DFT results

HfO2, primary knock-on hafnium atom, monoclinic P2_1/c baddeleyite structure with a < b < c and β = 99°, CN = 7 (O), 192-atom cell, 0 K, knock-on direction [-1 0.71 -0.52], 22° off aiming at a bonded neighbour, line of flight 0.8 Å from the O atom 4.9 Å in front; r²SCAN molecular dynamics (remark: this method missed its lab check in oxides; from the kinematics of one head-on collision with a free atom); threshold Xe ion energy for any lasting displacement damage: 31.8 eV; threshold electron energy for any lasting knock-on damage: 1180 keV